DD-r2SCAN run on zinc-blende InP, indium-site arsenic (As_In), net spin 0 μB at charge +2 and 1 μB at charge +1 (remark: such values missed their lab check) finished: full width at half maximum of the emission band at 0 K for electron capture at charge +2 = 0.20 eV, emission linewidth at 0 K for hole capture by the +1 charge state = 0.19 eV
HSE06 run on cubic Y2O3 [Ia-3], yttrium-site silicon (Si_Y), on the Y site with 6 O neighbours at a mean 2.28 Å, net spin 1 μB at charge +2 and 0 μB at charge +1 (remark: such values missed their lab check) finished: full width at half maximum of the emission band at 0 K for electron capture at charge +2 = 0.56 eV
HSE06 run on monoclinic HfO2 [P21/c], interstitial tungsten (W_i), net spin 1 μB at charge -3 and 0 μB at charge -4 (remark: one charge is never the lowest (negative U); the host also self-traps holes; such values missed their lab check) finished: emission linewidth at 0 K for hole capture by the -4 charge state = 0.38 eV
HSE06 run on beta-Ga2O3 [C2/m], gallium vacancy defect complexed with gallium-site calcium (Vac_Ga–Ca_Ga), on the Ga site with 4 O neighbours at a mean 1.84 Å and the Ga site with 6 O neighbours at a mean 2.00 Å, net spin 2 μB at charge 0 and 1 μB at charge -1 (remark: the same atoms are lower as another defect; such values missed their lab check) finished: full width at half maximum of the emission band at 0 K for electron capture at charge 0 = 0.57 eV
HSE06 run on 3C-SiC [F-43m], silicon-site cobalt (Co_Si), net spin 3 μB at charge 0 and 4 μB at charge -1, in a metastable form at charge 0 (remark: the spin is unsure; such values missed their lab check) finished: full width at half maximum of the emission band at 0 K for electron capture at charge 0 = 0.34 eV, emission linewidth at 0 K for hole capture by the -1 charge state = 0.29 eV
HSE06 run on ZrHfO4 [Pc], hafnium-site rhodium (Rh_Hf), net spin 0 μB at charge -3 and 1 μB at charge -4, in a metastable form at charge -3 (remark: it has rearranged away from the named sites; one charge is never the lowest (negative U); the host also self-traps holes; such values missed their lab check) finished: emission linewidth at 0 K for hole capture by the -4 charge state = 0.49 eV
r2SCAN run on beta-Si3N4 [P63/m], silicon-site titanium complexed with silicon-site magnesium (Ti_Si–Mg_Si), net spin 0 μB at charge -2 and 1 μB at charge -3 (remark: the pair isn't bound at some charges; such values missed their lab check) finished: emission linewidth at 0 K for hole capture by the -3 charge state = 0.56 eV
DD-r2SCAN run on wurtzite ZnO [P63mc], As on O's site, net spin 1 μB at charge +2 and 2 μB at charge +1, in a metastable form at charge +2 (remark: one charge is never the lowest (negative U); a lower electronic state was found; such values missed their lab check) finished: full width at half maximum of the emission band at 0 K for electron capture at charge +2 = 0.37 eV
r2SCAN run on rutile GeO2 [P42/mnm], germanium-site technetium (Tc_Ge), net spin 2 μB at charge +1 and 3 μB at charge 0 (remark: such values missed their lab check) finished: full width at half maximum of the emission band at 0 K for electron capture at charge +1 = 0.59 eV
r2SCAN run on zinc-blende GaAs, gallium-site tungsten (W_Ga), net spin 2 μB at charge +1 and 1 μB at charge 0 (remark: the spin is unsure; such values missed their lab check) finished: full width at half maximum of the emission band at 0 K for electron capture at charge +1 = 0.09 eV, emission linewidth at 0 K for hole capture by the 0 charge state = 0.09 eV
r2SCAN run on diamond (C), substitutional yttrium atom (Y_C), net spin 1 μB at charge 0 and 0 μB at charge -1 (remark: such values missed their lab check) finished: full width at half maximum of the emission band at 0 K for electron capture at charge 0 = 0.21 eV
r2SCAN run on alpha-Al2O3 [R-3c], aluminum-site molybdenum (Mo_Al), net spin 0 μB at charge +3 and 1 μB at charge +2 (remark: such values missed their lab check) finished: full width at half maximum of the emission band at 0 K for electron capture at charge +3 = 0.69 eV